First-principles data

hexagonal Ag3Zn4(12-30) surface (space group P63/m) / r2SCAN / surface energy 0.8 J/m2
UZrN2 (space group R-3m), neutral N vacancy / PBEsol / change of the net moment by a vacancy 0.76 μB
monoclinic Ru7Nb3O20 (space group P2/c) / r2SCAN / shear modulus 80 GPa / Young's modulus 215 GPa
hexagonal WOsC (space group P63mc) / r2SCAN / density 18.18 g/cm³ / cohesive energy 7.80 eV/atom / states at Fermi level 0.242 per eV per atom
FeVO4 (space group P3121) / r2SCAN+U / density 2.89 g/cm³ [lab value: FeVO4 (P-1): density 3650 kg/m³]
NaBaZrSbO6 (space group R3) / r2SCAN / volume 13 Å³/atom
tetragonal KTlSe2 (space group I4/mcm), As replacing Se (As(Se)) / the study of a defect (r2SCAN, along one configuration coordinate) / room-temperature width of the acceptor's emission band 0.30 eV / defect's Huang-Rhys factor 26.3
hexagonal ScRh3Ge2 (space group P63/mmc) / r2SCAN / shear modulus 69 GPa / Young's modulus 184 GPa